Computed values

With r2SCAN meta-GGA, we obtain for Cs2TeBr3Cl3 (space group Fmm2, No. 42) a mean electron effective mass of 0.51 m_e.